Simulation summary

Task: estimate the RPBE result for a Cl interstitial defect in cubic OsSi (osmium monosilicide) (space group Pm$\bar{3}$m) (remark: not checked against measurements; may not be converged with the cell's size).
Answer: relative formation energy of Cl (most stable site = 0) under extreme Os-rich conditions, at which a native defect forms at no energy cost 5.25 eV, relative formation energy of Cl (most stable site = 0) under extreme Si-rich conditions, at which a native defect forms at no energy cost 5.11 eV and E$_f$ − E$_f$,min for Cl sites at mid-range chemical potentials 4.31 eV

Q: What does rev-vdW-DF2 give for Cl2 adsorbed on bare Ta(110) (coverage 0.81 per nm², reacted: split into 2 × Cl (on Ta), 1 Cl-Cl bond opened)?
A: The d$_{min}$(Cl_ads-Ta_surf) is 2.57 Å.

Q: What does r²SCAN + Boltzmann transport with a constant relaxation time give for HfSiTe (space group P4/nmm) (r2SCAN structure) (remark: this method missed its lab check on Hall coefficients for a constant mean free path; without dispersion, so weakly bound layers or chains may lie too far apart; so anisotropic that a polycrystal's value can lie far from the mean)?
A: The low-field Hall coefficient R$_0$ for H ∥ a at T = 295 K is -1.56 ×10⁻¹⁰ m³/C, the R$_H$ (ordinary, B → 0, B ∥ c, T = 295 K, negative if electron-like) is 0.992 ×10⁻¹⁰ m³/C and the ordinary Hall coefficient R$_0$ in the weak-field limit at 295 K, averaged over directions (negative for electron-like carriers) is -0.712 ×10⁻¹⁰ m³/C.

Q: What does HSE06 on r²SCAN geometries give for an O atom (bonded to 3 In and 1 Ga; 3.04 Å from the defect) at interstitial H (charge -1; as H on metal; nearest metals In at 1.8 Å, Zn at 1.8 Å, In at 2.8 Å, Zn at 2.8 Å and Zn at 3.0 Å) in amorphous In-Ga-Zn oxide (In:Ga:Zn = 3:1:2) (remark: such values missed their lab check; a learned potential made the glass; usually not the lowest form at this charge; includes a lasting rearrangement of the glass)?
A: The nuclear quadrupole coupling constant C_Q of ¹⁷O is 3.69 MHz.

Q: What does PBEsol on rescaled r²SCAN geometries give for a freestanding [110]-oriented nanowire, 0.98 nm in diameter, of cubic TiN (titanium(III) nitride) (space group Fm$\bar{3}$m) (Ti$_{12}$N$_{12}$ per period, 24 atoms in total) (remark: not checked against measurements)?
A: The formation energy per atom relative to the parent bulk crystal at 0 K is 0.712 eV atom⁻¹ and the excess energy per unit nominal surface area at 0 K is 3.00 J/m^2.

Q: What does HSE06 on r²SCAN geometries give for an O atom (bonded to 3 In; 1.70 Å from the defect) at interstitial H (charge +1; as a hydroxyl; nearest metals Ga at 2.3 Å, In at 2.5 Å, In at 2.8 Å, In at 3.1 Å and Zn at 3.2 Å) in InGaZnO$_4$ (amorphous, quench rate = 3 K/ps) (remark: such values missed their lab check; a learned potential made the glass)?
A: The nuclear quadrupole coupling constant C_Q of ¹⁷O is -4.40 MHz.

Task: estimate the HSE06 on r²SCAN+rVV10 geometries result for an unsupported 6-cation-layer (100) slab cleaved from ferroelectric o-HfO$_2$ (Pca21) (bulk P along [001], H$_2$O surface density of 4 per 25 Å² on each of the two faces) (remark: not checked against measurements; some molecules are loosely bound and turn easily; sensitive to the arrangement of H; the k-mesh can miss a band edge).
Answer: ionisation energy I (mean of top and bottom faces) 6.51 eV, mean electron affinity of the two faces 0.98 eV and theoretical energy gap (counting any surface states) 5.53 eV

Task: estimate the RPBE on r²SCAN geometries result for Si migration by the vacancy mechanism in Ta2N (space group P-31m) (on Ta's site, paired with a vacancy of Ta) (remark: not checked against measurements).
Answer: impurity–vacancy binding energy (positive if attractive) 1.07 eV

Q: What does PBEsol ΔSCF on r²SCAN+rVV10 geometries give for an S atom (bonded to H and C, and to Ir of the surface) of intact adsorbed EtSH on Ir(111) surface with a 1/4 ML (2×2) oxygen overlayer in fcc hollow sites (areal coverage of 0.98 per square nanometer) (remark: its lab check passed, but had no case like this)?
A: The S 2p3/2 core-electron binding energy (CEBE) from E$_F$ on a scale anchored to one measured line is 163.47 eV.

Task: estimate the LAK on r²SCAN geometries result for an O atom (bonded to 4 Zn; 3.03 Å from the defect) at an O vacancy (charge +2; the missing O was bonded to 1 In and 3 Zn; nearest metals In at 2.3 Å, Zn at 2.4 Å, Zn at 2.5 Å, Zn at 2.7 Å and Zn at 3.3 Å) in amorphous In-Zn-O with In:Zn = 1:2 (remark: such values missed their lab check; a learned potential made the glass).
Answer: nuclear quadrupole coupling constant C_Q of ¹⁷O 2.28 MHz

Q: What does DFT-r2SCAN give for an O atom (bonded to 2 Ga and 1 Zn; 2.56 Å from the defect) at an O vacancy holding two H (charge 0; as two H on metals; the missing O was bonded to 2 Ga and 2 Zn; nearest metals Zn at 1.8 Å, Ga at 2.0 Å, Ga at 2.1 Å, Zn at 2.3 Å and Ga at 3.3 Å) in amorphous Ga-Zn-O with Ga:Zn = 5:1 (remark: such values missed their lab check; a learned potential made the glass)?
A: The nuclear quadrupole coupling constant C_Q of ¹⁷O is 3.04 MHz and the electric-field-gradient (EFG) asymmetry η is 0.64.

Task: estimate the rev-vdW-DF2 result for a bilayer of WSSe (Se-W-S from the bottom) on WSSe (S-W-Se from the bottom) midway between AbA BcB and AbA CaC stacking (stacking written from the bottom layer up, anion sites capitalized, field D/ε0 applied normal to the layers, positive toward the top, no relaxation in the field) (remark: not checked against measurements).
Answer: ΔE relative to AbA BcB stacking at 2 V/nm 14.00 meV per unit cell

Q: What does rev-vdW-DF2 give for the CH$_2$NH–MoSi$_2$(110) adsorption system (tetragonal substrate, molybdenum/silicon surface termination)?
A: The adsorption zero-point energy difference, adsorbed minus free state is 0.06 eV, the net QTAIM charge on the adsorbate is -1.36 e, the ΔWF on adsorption, 1.25 nm² per adsorbate is -0.38 eV and the ω$_{max}$ of the adsorbate (harmonic) is 3331 cm^-1.

Task: estimate the RPBE + transition-state theory with r²SCAN vibrations result for a native Pd interstitial in hexagonal Pd$_2$Si (dipalladium silicide) (space group P$\bar{6}$2m) (remark: the same calculation in r2SCAN missed its lab check on diffusion in compounds; the vibrations may not be converged with the k-points; the crystal distorts easily, so it may depend on the cell; may be far off, as the crystal is nearly unstable; an unusually small prefactor, for which the harmonic approximation is untested).
Answer: log10 of the defect diffusion coefficient along the c axis in cm²/s at 300 °C -12.6

Task: estimate the HSE06-D3(BJ)//r²SCAN+rVV10 result for the reaction AsH3(g) → AsH2* + H* (dissociative adsorption; AsH2 goes to the Ga atom and H to the Si atom) at the two atoms of one dimer (bare Si and bare Ga) on clean Si(001)-(2×1) surface (2.36 nm² supercell) (remark: r2SCAN+rVV10 missed its lab check on barriers; a lower path may exist; the adsorbed state is at another site).
Answer: energy barrier measured from the adsorbed state 1.06 eV

Task: estimate the r²SCAN+rVV10 on rev-vdW-DF2 geometries result for an ordered monolayer of the phosphonic acid C6H2F5O3P (R-PO(OH)2 → RPO3H* + H*, R = pentafluorophenyl, H* on a surface anion) on bare Cu2O(111) (remark: this kind of calculation missed its lab check; a non-stoichiometric surface may be more stable; at one density or more, includes a rearrangement of the surface; at one density or more, a proton has passed between the heads, so the equation gives their average form).
Answer: most favorable packing density by energy per molecule (2.15 or 3.23) 3.23 molecules/nm²

Q: What does HSE06-D3(BJ)//r²SCAN+rVV10 give for RuO4 adsorbed on a full inhibitor layer of trimethoxy(phenyl)silane (bound by SiPh(OMe)3 + H* → SiC8H11O2* + CH4O; 2.1 per nm²) on non-crystalline SiO$_2$ with 4.1 surface OH groups per square nanometer (surface cell area 1.45 nm²) (remark: not checked against measurements; one patch of a glass that a learned potential made; the slab has a lower form)?
A: The molecular adsorption energy, E(surface + molecule) − E(surface) − E(molecule) is -0.55 eV.

Task: estimate the detailed balance with unit sticking on optB88-vdW//rev-vdW-DF2 result for Al(acac)I2 adsorbed on Al/Co-terminated CoAl(110) (acac: acetylacetonate) (remark: the same calculation in rev-vdW-DF2 missed its lab check on binding energies; an adsorbate has partly split; some starts fell apart, so it may be short-lived).
Answer: log10(k$_{des}$/s⁻¹) at 200 °C -15.5, log10(k$_{des}$/s⁻¹) at 300 °C -9.7 and log10(k$_{des}$/s⁻¹) at 400 °C -5.6

Q: What does LAK on r²SCAN geometries give for an O atom (bonded to 2 Ga and 1 Zn; 3.56 Å from the defect) at interstitial H (charge -1; as a hydroxyl; nearest metals Ga at 2.5 Å, Zn at 2.6 Å, Zn at 2.6 Å, In at 2.6 Å and Zn at 2.7 Å) in a-InGaZnO (In:Ga:Zn = 1:1:4) (remark: such values missed their lab check; a learned potential made the glass; it may ionize in a larger cell; metals trap two of the electrons, and in HSE06 such forms are almost never as stable as charge +1)?
A: The nuclear quadrupole coupling constant C_Q of ¹⁷O is 5.01 MHz.

Task: estimate the rev-vdW-DF2 result for the reaction AlH(acac)* → Al(acac)* + H* on Al-terminated RuAl(100) (acac: acetylacetonate).
Answer: aluminum-hydrogen distance in the activated complex (bond being broken) 4.08 Å, transition-state imaginary-mode wavenumber with immobile slab atoms, sign dropped 156 cm^-1, net Bader charge of the adsorbate at the transition state -2.45 e and ZPVE correction to the forward barrier height -0.10 eV

Q: What does DFT-HSE06 give for an N vacancy near the interface of Si3N4 on Si(111) (2.9 Å into the amorphous Si3N4 from interface 2, at a site bonded to 3 Si) (remark: one site in one model; one charge is only metastable; this method missed its lab check; includes rebonding)?
A: The mass-weighted displacement ΔQ between charge states +1 and 0 is 7.9 amu^½ Å.

Task: estimate the PBEsol on rescaled r²SCAN geometries result for a single N atom inserted into amorphous Ti$_{37}$Al$_{27}$C$_{36}$ (averaged over structural models, ZPE neglected) (remark: not checked against measurements; the glass itself settled at a site, which makes this unsure; a learned potential made the glass).
Answer: solution energy E$_s$ per dissolved atom at the energetically preferred site, from N$_2$ gas -2.24 eV

Q: What does HSE06 ΔSCF on r²SCAN geometries give for an O atom (of a hydroxyl; neighbours Zn at 2.08 Å (which has 4 O), Zn at 2.08 Å (4 O), Zn at 2.23 Å (4 O); H at 0.971 Å; 0.97 Å from the defect) at interstitial H (charge +1; as a hydroxyl; nearest metals Zn at 2.5 Å, Zn at 2.6 Å, Zn at 2.6 Å, Zn at 2.7 Å and Zn at 2.7 Å) in amorphous In-Zn-O with In:Zn = 1:1 (remark: a learned potential made the glass; the structure isn't a minimum in HSE06; includes a lasting rearrangement of the glass; without the cell's charged background, about 0.2 eV higher per unit of positive charge)?
A: The O 1s core-level shift (CLS) from the mean O binding energy in the pristine film is 2.04 eV.

Task: estimate the rev-vdW-DF2//r²SCAN+rVV10 result for trichloro(propyl)silane adsorbed on clean Ru(0001) surface (surface cell area 1.01 nm²) (remark: this method missed its lab check on desorption).
Answer: molecular adsorption energy, E(surface + molecule) − E(surface) − E(molecule) -0.83 eV